DFT results

linear response in r2SCAN predicts that Rh₃Ca₄ (C2/c) has an electron-phonon coupling λ in r2SCAN, with any correction for spin-orbit coupling of 0.37.
linear response in r2SCAN predicts that Pd₄Se (P4̄2₁c) has an electron-phonon coupling λ in r2SCAN, with any correction for spin-orbit coupling of 0.30.
linear response in r2SCAN predicts that InNi₇As₂ (I4/mmm) has an electron-phonon coupling λ in r2SCAN, with any correction for spin-orbit coupling of 0.27.
linear response in r2SCAN gives AlTi₂Ge₃ (Amm2) an electron-phonon coupling λ in r2SCAN, with any correction for spin-orbit coupling of 0.20.
linear response in r2SCAN gives RhMg₃La (P2₁/m) an electron-phonon coupling λ in r2SCAN, with any correction for spin-orbit coupling of 0.39.
linear response in r2SCAN gives MnP-type nickel monosilicide an electron-phonon coupling λ in r2SCAN, with any correction for spin-orbit coupling of 0.22.
linear response in r2SCAN gives GaTi₃N (Cmcm) an electron-phonon coupling λ in r2SCAN, with any correction for spin-orbit coupling of 0.37.
linear response in r2SCAN predicts that In₂Rh₃S₂ (R3̄m) has an electron-phonon coupling λ in r2SCAN, with any correction for spin-orbit coupling of 0.44.
linear response in r2SCAN predicts that body-centered tetragonal indium has an electron-phonon coupling λ in r2SCAN, with any correction for spin-orbit coupling of 1.13.
linear response in r2SCAN gives ε-nickel nitride an electron-phonon coupling λ in r2SCAN, with any correction for spin-orbit coupling of 0.31.
linear response in r2SCAN predicts that Ru₂MgSc₃ (P4/mmm) has an electron-phonon coupling λ in r2SCAN, with any correction for spin-orbit coupling of 0.24.
linear response in r2SCAN predicts that NiRu3Al4 (Im-3m) (spin-orbit: if heavy) has an electron-phonon coupling λ in r2SCAN, with any correction for spin-orbit coupling of 0.15.
linear response in r2SCAN gives Li8Ag (I4/mmm) (spin-orbit: if heavy) an electron-phonon coupling λ in r2SCAN, with any correction for spin-orbit coupling of 0.44.
linear response in r2SCAN gives In₅Y₃ (Cmcm) an electron-phonon coupling λ in r2SCAN, with any correction for spin-orbit coupling of 0.38.
linear response in r2SCAN predicts that AlMoB MAB phase has an electron-phonon coupling λ in r2SCAN, with any correction for spin-orbit coupling of 0.22.
linear response in r2SCAN gives CaSc4Rh5 (P4/mmm) an electron-phonon coupling λ in r2SCAN, with any correction for spin-orbit coupling of 0.08.
linear response in r2SCAN predicts that NbScB₃ (Cmcm) has an electron-phonon coupling λ in r2SCAN, with any correction for spin-orbit coupling of 0.32.